r2SCAN+rVV10 gives the (110) surface of Li2SnSiS4 [I-42m] an E_surf of 0.48 J/m2.

r2SCAN predicts that a (01-18)-oriented surface of rhombohedral HgMgTe2 [R3m, rhombohedral] has an E_surf of 0.26 J/m2.

r2SCAN+rVV10 predicts that a (100)-oriented surface of orthorhombic ZnCd4Se5 [Cmc21, orthorhombic] has an E_surf of 0.44 J/m2.

r2SCAN gives a (321)-oriented surface of cubic Fe7Mn [Im-3m, cubic] an E_surf of 2.40 J/m2.